Computed values

As measured, Hf3AlN (phase not stated) has a density of 11.2 g/cm³ (ceramic).
Q: What does r²SCAN give for Hf$_3$AlN in Cmcm, orthorhombic?
A: The crystallographic density D$_x$ is 11.52 g/cm3, the energy relative to competing phases is -35 meV per atom, the cohesive energy per atom is 6.55 eV/atom and the density of states at the Fermi level is 0.46 per eV per atom.

Task: estimate the r2SCAN+rVV10 result for ordered Mg$_{0.2}$Zn$_{0.8}$S in I$\bar{4}$, tetragonal.
Answer: crystallographic density D$_x$ 3.72 g/cm3, energy relative to competing phases 19 meV per atom and cohesive energy per atom 3.48 eV/atom

Q: What does r²SCAN give for Ca3Ir2Ga2 in Pbcm?
A: The crystallographic density D$_x$ is 6.95 g/cm3, the energy relative to competing phases is -13 meV per atom, the cohesive energy per atom is 4.39 eV/atom and the density of states at the Fermi level is 0.38 per eV per atom.

Experiment gives ZrNI (Pmmn) a density of 5.31 g/cm³ (FeOCl type, X-ray density, X-ray powder diffraction).
Task: estimate the r2SCAN+rVV10 result for FeOCl-type ZrNI.
Answer: crystallographic density D$_x$ 5.30 g/cm3, energy relative to competing phases -130 meV per atom and cohesive energy per atom 5.74 eV/atom